DFT results

[r2SCAN+rVV10] Fe1 La2 S4 [P2/c, monoclinic]: net magnetization = 0.00 μB/atom
[r²SCAN] BaMgMnN2 [P4/nmm]: net magnetization = 0.00 μB/atom
[r²SCAN] Mn1 N2 [P-4m2, tetragonal]: net magnetization = 0.00 μB/atom
[r2SCAN+U] La3 Ni2 O8 Sr1 [Amm2, orthorhombic] (remark: the magnetic order is undecided): net magnetization = 0.21 μB/atom
[r²SCAN] Tm5ZrMnCo9Si2 [P3m1] (remark: 4f moments left out): net magnetization = 0.44 μB/atom
[r2SCAN+U] Al1 Fe1 La2 O6 [R-3, rhombohedral]: net magnetization = 0.00 μB/atom
[HSE06] Ba2 Br1 O7 Sc1 Si2 [P4bm, tetragonal]: net magnetization = 0.00 μB/atom
[r²SCAN] Sr2ZnI6 [C2/m]: net magnetization = 0.00 μB/atom
[r²SCAN] Br1 F2 Na1 [R-3m, rhombohedral]: net magnetization = 0.00 μB/atom
[r2SCAN+U] Ce1 F6 V1 [C2/m, monoclinic] (remark: the magnetic order is undecided): net magnetization = 0.38 μB/atom
[r²SCAN] SrMo2O7 [Ama2]: net magnetization = 0.00 μB/atom
[r2SCAN+rVV10] Fe2 K1 S3 [Cmcm, orthorhombic]: net magnetization = 0.00 μB/atom